compound	symmetry	case	theory	remark	result
trigonal GaRhTh	No. 157	neutral thorium-on-rhodium antisite (next to 6 Ga and 3 Th), calculated in a cell of 27 atoms	r2SCAN	-	average outward displacement of the defect's nearest neighbors 0.213 angstrom; maximum change in position of a host atom 0.326 angstrom
tetragonal HfN$_{2}$Zr	No. 123	vanadium atom occupying a hafnium lattice site, 1 in every 8 substituted	PBE	-	unit-cell parameter a 3.220 angstrom; c-axis length 4.554 angstrom; mean distance between the dopant and its 6 nearest neighbours 2.265 angstrom; change in average atomic volume -1.034 %
Rb3Cr2Cl9	P63/mmc	-	LDA	-	computed largest eigenvalue gap in the neighborhood of the Fermi level 1.306 eV; computed ε(lowest unoccupied) − ε(highest occupied) 1.306 eV
GeBi2Te4	-	sheet, under +3% of biaxial strain in its plane	PBE	doubtful	ionization potential 4.74 eV
orthorhombic B$_{2}$FeNi	No. 26	-	MACE-MPA-0 (machine-learned potential)	-	heat of formation -0.27 eV atom⁻¹
monoclinic GeSeSn$_{2}$Te$_{2}$	No. 11	-	PBE	-	heat of formation -0.25 eV atom⁻¹
SnGeN2	Ima2	(010) surface, 3.9 Å film	HSE06@PBE	-	computed E$_{gap}$ 1.85 eV
GaSc2N3	P-3m1	(10-10) surface, 8.2 Å film	PBEsol	doubtful: it includes the strain energy of another functional's geometry	surface energy per unit area 2.78 J/m²
tetragonal InN$_{2}$Sc(110) slab	No. 123	9.1 Å thick film	PBE0	-	CBM depth below vacuum 2.88 eV
TlAlBr4	C2/m	sheet, 1 layer	vdW-DF-cx	doubtful: it includes the strain energy of another functional's geometry	heat of formation -1.17 eV atom⁻¹
Cs2SiF6	Fm-3m	neutral F vacancy, 36-atom cell	WC	-	computed largest eigenvalue gap in the neighborhood of the Fermi level 4.819 eV; computed ε(lowest unoccupied) − ε(highest occupied) 1.486 eV
hexagonal MoN$_{2}$W	No. 194	neutral nitrogen vacancy, calculated in a cell of 32 atoms	PBEsol	-	average outward displacement of the defect's nearest neighbors -0.015 angstrom; maximum change in position of a host atom 0.072 angstrom
Heusler Fe$_{2}$SnTi	No. 225	-	PBEsol	-	near-Fermi-level density of states (DOS, window half-width ≈ 0.4 eV) 0.407 states/eV per atom
hexagonal Ge$_{3}$N$_{8}$Si$_{3}$	No. 174	oxygen atom occupying a nitrogen lattice site (next to 3 Si), 1 in every 16 substituted	LDA	doubtful: it includes the strain energy of another functional's geometry	substitution energy 0.48 eV
trigonal SSe$_{5}$Zn$_{6}$	No. 156	neutral zinc self-interstitial, calculated in a cell of 48 atoms	PBE+D3(BJ)	doubtful	total spin moment m$_{s}$ of the cell 0.000 Bohr magnetons
AlNi	-	(110) slab, thickness ≈ 10 Å, Sn substituted for the outermost Al	PBE	-	near-Fermi-level density of states (DOS, window half-width ≈ 0.2 eV) 0.453 states/eV per atom
MnFe2Al	I4/mmm	-	PBEsol	-	computed ε(lowest unoccupied) − ε(highest occupied) 0.022 eV
PbSe	Cmcm	sheet, 4 layers	PBEsol	-	ionization potential 4.48 eV
monoclinic Al$_{4}$N$_{5}$Y(100) slab	No. 12	17.4 Å thick film	PBEsol	-	surface energy per unit area 2.71 J/m²
cubic AsGa$_{2}$P	No. 216	neutral phosphorus-on-gallium antisite (next to 4 P), calculated in a cell of 32 atoms	PBE	doubtful	total spin moment m$_{s}$ of the cell 0.211 Bohr magnetons; largest atomic spin magnetic moment 0.042 Bohr magnetons
orthorhombic Cu$_{2}$Y(100) slab	No. 74	6.4 Å thick film	PBEsol	-	E$_{vac}$ − E$_{F}$ 3.74 eV
trigonal AlAsIn$_{2}$P$_{2}$(11$\bar{2}$0) slab	No. 156	10.4 Å thick film	PBE	-	CBM depth below vacuum 4.15 eV
SnPb5O8	P42212	-	PBEsol	-	crystal density 8.442 g/cm^3; avg. NN distance r$_{NN}$ 2.137 angstrom; unit-cell parameter a 8.790 angstrom; c-axis length 6.531 angstrom; Pb–neighbour distance averaged over the 3 closest atoms 2.237 angstrom; Sn–neighbour distance averaged over the 3 closest atoms 2.083 angstrom
LiNbS3	R3c	(11-20) surface, 9.5 Å film	PBE	-	surface energy per unit area 0.23 J/m²